Computed values

## NdAuGa3 (I4mm), (110) surface
r²SCAN results
electron work function: 3.84 eV

## C15 CsBi₂, (111) facet
r2SCAN+rVV10 results
electron work function: 2.34 eV